First-principles data

| crystal | symmetry | theory | gap slope with pressure [meV/GPa] | theoretical gap slope with log volume [eV] | theoretical least direct gap slope with log volume [eV] | hydrostatic bulk modulus [GPa] |
|---|---|---|---|---|---|---|
| C$_{14}$H$_8$N$_2$O$_4$ | Pc | r²SCAN+rVV10 | -215 | 2.73 | 2.35 | 12.7 |